Simulation summary

We ran r2SCAN+rVV10 on SrZn(OH)$_4$·H$_2$O (P$\bar{1}$) and found that its formation energy is -1.54 eV/atom.
When Ti4GaC2 (Cmcm) is calculated with r²SCAN, the magnetic moment is 0.00 μB/atom.
When Sb$_4$Cl$_{13}$F$_7$ (P1) is calculated with HSE, the complexity factor of the electrons in HSE06 is 1, the electron mass in HSE06, in the lightest direction is 0.55 mₑ, the electron mass in HSE06, in the heaviest direction is 1.18 mₑ, the least vertical distance from the electrons' band to the next, near its edge, in HSE06 is 0.89 eV, the assured complexity factor of the electrons in HSE06 is 1 and the assured density-of-states mass of the electrons in HSE06 is 0.82 mₑ.
We ran r²SCAN on Hf2NbTc3 (P4/mmm) and found that its ratio of the second-greatest to the greatest of the three principal plasma energies is 1, its share of sunlight that a flat surface absorbs is 40 %, its transmittance of daylight through a film 10 nm thick is 21 %, its plasmonic quality −ε1/ε2 at 633 nm is 0.00, its reflectance at 633 nm is 46 % and its contrast of the reflectance between polarisations at 633 nm is 0 points.
When ScHf$_3$Si$_4$ (Pm) is calculated with r²SCAN, the formation energy is -0.85 eV/atom.
We ran r²SCAN on the (103) surface of KGaSb4 (Pnma) and found that its surface energy is 0.47 J/m2.
We ran r²SCAN on Ir3Se8 (R-3) and found that its resistivity at 300 K of a square wire 8 nm wide in r2SCAN is 163.6 μΩ cm.
We ran r2SCAN+rVV10 on Al$_2$Ge$_4$O$_{11}$ (P$\bar{1}$) and found that its density is 5.01 g/cm³, its energy above competing phases is 145 meV/atom and its cohesive energy is 5.43 eV/atom.
We ran r2SCAN with the gap of HSE06, with independent particles on yttrium nickelate (YNiO$_3$) (Pnma) and found that its film's extinction coefficient k at 365 nm is 1.29 and its film's refractive index n at 365 nm is 1.64.
We ran Boltzmann equation in r2SCAN on PbNiF$_6$ (R$\bar{3}$) (remark: without scattering by spins) and found that its ratio of the best direction's lattice thermal conductivity to the worst's at 300 K by the Boltzmann equation in r2SCAN is 1.46, its lattice thermal conductivity in its worst direction at 300 K by the Boltzmann equation in r2SCAN is 4.62 W/(m K) and its mean lattice thermal conductivity in r2SCAN at 300 K is 5.32 W/(m K).
When o-phosphorus(V) oxide is calculated with r2SCAN+rVV10, the density is 2.74 g/cm³, the energy above competing phases is 14 meV/atom and the cohesive energy is 5.20 eV/atom. In experiments on it, the density is 2900 kg/m³ (three-dimensional framework form). In experiments on P4O10 (phase not stated), the cohesive energy is 6734.3 kJ/mol (enthalpy of atomisation at 298.15 K).
We ran HSE on Sr$_2$LaSbO$_6$ (P2$_1$/c) and found that its magnetic moment is 0.00 μB/atom.
When CdS (P63mc) is calculated with Boltzmann equation in the hybrid HSE06, the ratio of the best direction's lattice thermal conductivity to the worst's at 300 K by the Boltzmann equation in HSE06 is 1.19, the lattice thermal conductivity in its worst direction at 300 K by the Boltzmann equation in HSE06 is 11.00 W/(m K), the mean width of the phonons, as a share of their frequency, in HSE06 at 300 K is 0.7 % and the mean lattice thermal conductivity at 300 K by the Boltzmann equation in HSE06 is 12.39 W/(m K). Experiment gives CdS (wurtzite, P63mc) a thermal conductivity of 0.16 W/(cm K) (298 K).
We ran r2SCAN+rVV10 on Sr2ZnAl (R3m) and found that its volume is 35.2 Å³/atom.
When Ti$_2$TaMo$_2$ (R$\bar{3}$m) is calculated with r²SCAN, the bulk modulus is 184 GPa.
When InRhO$_3$ perovskite is calculated with DD-r2SCANH with spin-orbit coupling, the excess of the least direct gap over the band gap by DD-r2SCANH is 0.00 eV.
We ran r2SCAN+U on Mg$_8$Mn$_3$O$_{11}$ (R$\bar{3}$m) and found that its free path beyond which half of the heat is carried at 300 K by the Boltzmann equation in r2SCAN+U is 10.4 nm, its share of the heat-carrying phonons' scattering that is by four-phonon collisions at 300 K by the Boltzmann equation in r2SCAN+U is 9.4 % and its rise in the lattice thermal conductivity in r2SCAN+U at 300 K with one isotope of each element is 3.9 %.
When In2Si2O7 (C2/m) (wavelength: 589) is calculated with HSE06 with independent particles, at 589 nm, the refractive index at 589 nm, if that lies below the direct gap, on HSE06's bands is 1.74 and the birefringence at 589 nm, if that lies below the direct gap, on HSE06's bands is 0.063.
We ran r2SCAN+U on inverse trirutile V$_2$WO$_6$ and found that its magnetic moment is 0.00 μB/atom.
When Ta$_2$Pt$_3$S$_8$ (Pbam) is calculated with r2SCAN+rVV10, the bulk modulus is 42 GPa.
We ran GGA-PBEsol on Fe$_{14}$CoGa (Cmmm) and found that its mean spin polarisation of a current that phonons alone scatter is 49 %, its largest spin polarisation along any direction of a current that phonons alone scatter is 58 %, its size of the mean spin polarisation of a current that phonons alone scatter is 49 % and its phonon-limited resistivity at 300 K along the best direction is 16.17 μΩ cm.
We ran isotropic Eliashberg theory in PBEsol on Sr$_2$Ag$_5$Al$_5$ (Pmmm) and found that its superconducting temperature by isotropic Eliashberg theory is 0.3 K.
We ran r²SCAN on the (10-12) surface of Ti3SnC2 MAX phase (P63/mmc) and found that its work function is 3.45 eV.
When the (131) CrB-type vanadium monoboride surface is calculated with GGA-PBEsol, the surface energy is 4.12 J/m2.